Within PET-OMAD-S (machine-learned potential), monoclinic Sn3GeSi3 in Cm is found to have a lowest optical phonon at the zone centre (negative if imaginary) of 28.14 cm⁻¹.

cubic Cd3GaN in Pm-3m was studied in PET-OMat-S (machine-learned potential) (remark: without LO-TO splitting), where its highest zone-center phonon frequency equals 325 cm-1.

Within DFT (PBEsol), rhombohedral LaFeO3 (at 4 GPa) is found to have a mean electron effective mass of 1.18 m_e.

Within DFT (PBEsol), orthorhombic Y2In3GaAs6 in Pmm2 (at 4 GPa) is found to have a density of states within about 0.4 eV of the Fermi level of 0.352 states/eV per atom.

tetragonal ordered Cd0.5Hg0.5I2 in P-4m2 was studied in HSE06@PBE, where its calculated band gap equals 2.37 eV.

Within DFT (PBEsol), Ag2TaNbO6 in R-3 (+2% uniaxial strain along [0001]) is found to have a lattice constant a of 5.431 Å, a lattice constant c of 14.10 Å, a density of 8.100 g/cm³, a mean distance to the nearest neighbour of 2.063 Å, a shortest distance from Ag to its first shell of neighbours of 2.336 Å and a longest distance from Ag to its first shell of neighbours of 2.336 Å.

tetragonal Si2P2O in I4/mmm was studied in rSCAN, where its density of states within about 0.2 eV of the Fermi level equals 0.203 states/eV per atom.

trigonal Au2AgIn2 in P3m1 (+3% isotropic strain within the (0001) plane) was studied in r2SCAN+D3(BJ) (remark: doubtful), where its density of states within about 0.2 eV of the Fermi level equals 0.355 states/eV per atom.

Within DFT (r2SCAN), monoclinic YScInN3 in C2/m (at 8 GPa) is found to have a lattice constant a of 10.30 Å, a lattice constant b of 4.659 Å, a lattice constant c of 6.595 Å, a density of 6.440 g/cm³, a mean distance to the nearest neighbour of 2.267 Å and a shortest distance from Sc to its first shell of neighbours of 2.222 Å.

Within HSE06@PBE, rock-salt CsCl in Fm-3m is found to have a calculated smallest direct gap of 6.351 eV. Experimentally, CsCl (Pm-3m) has a band gap of 8.2 eV.

Within PBE+D3(BJ), cinnabar-type HgSe is found to have a lattice constant a of 4.280 Å, a lattice constant c of 9.769 Å, a density of 8.985 g/cm³, a mean distance to the nearest neighbour of 2.554 Å, a shortest distance from Hg to its first shell of neighbours of 2.554 Å and a longest distance from Hg to its first shell of neighbours of 2.554 Å. Measurements on HgSe (zincblende, F-43m) find a density of 8.24 g/cm³ (calculated from unit cell).

monoclinic TiNbGeSi3 in C2 (uniaxial strain ε = -0.5% along [100]) was studied in DFT (r2SCAN), where its calculated band gap equals 0.00 eV.